Simulation summary

Within r2SCAN+U, TiV15O24 (P1) is found to have a formation energy of -2.56 eV/atom.
Within PBE0, Ba16Hf7TiO32 (P4/mmm) is found to have a formation energy of -3.23 eV/atom.
Within r²SCAN, AgCd15Be8O24 (P1) is found to have a formation energy of -1.69 eV/atom.
Within r²SCAN, Cu15Ge4 (I-43d) is found to have a formation energy of 0.01 eV/atom.
Ca2CuIn3 (Cm) was studied in r²SCAN, where its formation energy equals -0.46 eV/atom.
Within r2SCAN+rVV10, Ga7AlSb8 (F-43m) is found to have a formation energy of -0.21 eV/atom.
Tl2SnCl4F2 (I4/mmm) was studied in HSE06+D3, where its formation energy equals -1.60 eV/atom.
Within r2SCAN0, Sr4HfO6 (R-3c) is found to have a formation energy of -3.22 eV/atom.
Mo27N (I4/mmm) (no spin) was studied in r²SCAN, where its formation energy equals 0.02 eV/atom.
Within r²SCAN, Ta44CrB90 (C2/m) is found to have a formation energy of -0.67 eV/atom.
Within r2SCANh, YGa28Al3O48 (P1) is found to have a formation energy of -2.27 eV/atom.
Ba3Ru2O9 (R-3m) was studied in r2SCAN+U, where its formation energy equals -1.93 eV/atom.